First-principles data

Ca3Cu3Al8 (C2/m) was studied in r2SCAN meta-GGA, where its intraband plasma frequency equals 4.11 eV, its Fermi-surface rms average of vF equals 6.05 ×10⁵ m/s, its bulk resistivity × electron mean free path equals 18.6 ×10⁻¹⁶ Ω m², its lowest Drude plasma frequency equals 3.46 eV, its max. plasma freq. equals 4.96 eV and its resistivity–mean free path product along the best axis equals 13.0 ×10⁻¹⁶ Ω m².